First-principles data

[GGA-PBEsol] Th at the Ir(111)/β-Si3N4(0001) coincidence interface, one solute atom per 1.60 nm², with Si3N4 strained 3.2% and 3.2% to fit a 25:3 surface-cell match at 30° rotation (remark: not checked against measurements; an idealized interface, with no sites tried inside the Si3N4): solute segregation energy to the lowest-energy site from a substitutional site in bulk Ir (negative if bound) = -5.61 eV
[r²SCAN] S at the Σ9 (114)[1-10] symmetric tilt grain boundary in fcc Ir, most stable interstitial site, one solute atom per 1.25 nm² (remark: this method missed its lab check): segregation energy relative to a substitutional site in bulk Ir (negative = favorable segregation) = -1.72 eV